DFT results

Calculations on H_i in a-Sn-Zn-O (Sn:Zn = 1:2) (charge -1, with H bonded to Sn at 1.72 Å, Zn at 1.78 Å, and 2.23 Å from the nearest O) with r²SCAN (remark: a learned potential made the glass; this method's wavenumbers just missed their lab check) yield a highest harmonic wavenumber of H of 1938 cm-1 and a Bader charge of H of -0.39 e.
Calculations on an O vacancy holding one H in amorphous In-Y oxide (In:Y = 5:1) (charge +1, with H bonded to In at 1.93 Å, In at 2.16 Å, In at 2.29 Å, In at 2.42 Å, and 2.49 Å from the nearest O) with r²SCAN (remark: a learned potential made the glass; this method's wavenumbers just missed their lab check) yield a highest harmonic wavenumber of H of 1287 cm-1 and a Bader charge of H of -0.52 e.